When interstitially incorporated Cu in amorphous Ni₅₀Zr₅₀ (relaxed from the largest voids, mean over sites) is calculated with r²SCAN (remark: a learned potential made the glass), the Q_B(Cu) at the TS of the lowest-E_a hop is -0.81 e, the Bader volume of Cu at the saddle point of the lowest-barrier hop is 16.3 Å3, the magnetic moment of Cu at the saddle point of the lowest-barrier hop is 0.0 Bohr magnetons and the NN distance of Cu (saddle point, lowest-barrier hop) is 2.32 Å.